DFT results

* amorphous InGaZnO4 of low density (4.75 g/cm³), Zn atom (bonded to 4 O; 3.02 Å from the defect) at an O vacancy (charge 0; the missing O was bonded to 1 In and 3 Zn; nearest metals Zn at 1.6 Å, In at 1.6 Å, Zn at 2.3 Å, Zn at 3.0 Å and Zn at 3.1 Å): LAK on r2SCAN geometries (remark: such values missed their lab check; a learned potential made the glass; includes a lasting rearrangement of the glass) ⁶⁷Zn NQCC (C_Q) -27.2 MHz